## ScAuNAs (space group R3m), at 3 GPa
r2SCAN results
density of states at the Fermi level: 0.558 states/eV per atom
⟨v_F⟩: 5.295 10⁵ m/s

## LiBiTi2O6 (space group P4/mmm)
PBE results
lowest zone-centre optic mode frequency (negative when imaginary): -226.7 1/cm